Calculated properties

rhombohedral LaAlO3 [R-3c] | r²SCAN | EST (hole): 0.36 eV | hole polaron level depth (ε_pol − E_VBM): 1.16 eV